Simulation summary

| crystal | symmetry | functional | result |
|---|---|---|---|
| VOF | #187 | DFT-PBE | largest atom-resolved magnetic moment 1.18 μB; μ_0M 0.00 T; magnitude of the spin polarization at the Fermi level 0.0 %; E(lowest non-FM order) − E(FM) -37 meV per magnetic atom |
| KLaFeO3Br | P4/nmm | r²SCAN+U+rVV10 | largest atom-resolved magnetic moment 3.58 μB; μ_0M 0.00 T; E(lowest non-FM order) − E(FM) -94 meV per magnetic atom |